r²SCAN gives Ca₂Zn₄Ga₃Al (space group P-4m2, No. 115) a colour CIELAB (L*) of 79, a colour CIELAB (a*) of -2, a colour CIELAB (b*) of 2 and a colour CIELAB (C*) of 3.
r²SCAN gives Rb4PaO5 (space group I4) a formation energy of -2.24 eV/atom.
r²SCAN predicts that CaAmV₂O₈ (space group I-4m2, No. 119) has a magnetisation of 0.36 T.
r2SCAN+rVV10 predicts that RbTl₄Br₂Cl₃ (space group Immm, No. 71) has a mean Bader charge (Rb) of 0.85 e, a mean Bader charge (Tl) of 0.70 e, a mean Bader charge (Br) of -0.67 e and a mean Bader charge (Cl) of -0.77 e.
r²SCAN gives double perovskite Sr₂YbSbO₆ a magnetisation of 0.084 T.
r²SCAN gives Y₂PtAu₃Ga₄ (space group P-4m2, No. 115) an elastic constant (C11) of 144 GPa, an elastic constant (C12) of 81.1 GPa, an elastic constant (C13) of 112 GPa, an elastic constant (C33) of 147 GPa, an elastic constant (C44) of 37.5 GPa and an elastic constant (C66) of 23.9 GPa.
r²SCAN gives Cu₆Al (space group R-3, No. 148) a mean Bader charge (Cu) of -0.20 e and a mean Bader charge (Al) of 1.18 e.
r²SCAN predicts that BiBS3O12 (space group C2/c) has a field gradient Vzz (Bi) of -8.84 ×10²¹ V/m², a field gradient's asymmetry (Bi) of 0.78, a quadrupole coupling size (Bi) of 90.2 MHz, a highest NQR line (Bi) of 14.3 MHz, a field gradient Vzz (B) of 0.41 ×10²¹ V/m² and a field gradient's asymmetry (B) of 0.42.